We ran r2SCAN+rVV10 with HSE06 band edges on tetragonal BaTiO₃(100) deposited on Si(100) (remark: this method missed its lab check) and found that its VBO (BaTiO₃ − Si) is -2.00 eV and its CBO (BaTiO₃ − Si) is 0.17 eV.